First-principles data

Within r2SCAN+rVV10, wurtzite AlN with 8.33% Zn and 8.33% Si on the cation sublattice ((0001) monodomain film, in-plane biaxial strain -2%, a single quasi-random Al40Zn4Si4N48 configuration) (remark: this method missed its lab check) is found to have a d33,f along the film normal of 2.43 pm/V.